Calculated properties

formula & system & theory & remark & vertical trap level above E$_{V}$ of Si$_{0.5}$Ge$_{0.5}$, charge state -2 → -1 [eV] & Franck-Condon relaxation energy in charge state -1 after the vertical transition from -2 [eV] & total mass-weighted displacement, -1/-2 [amu^½ Å] \\
\hline
Si vacancy close to the interface of a Si$_{0.5}$Ge$_{0.5}$ epilayer pseudomorphically strained to Si(001) & at a depth of 7.7 Å in the Si$_{0.5}$Ge$_{0.5}$ from interface 1, with 2 Ge + 2 Si as nearest neighbors & HSE06 hybrid DFT & one site in one model; this method missed its lab check & 0.43 & 0.21 & 5.2 \\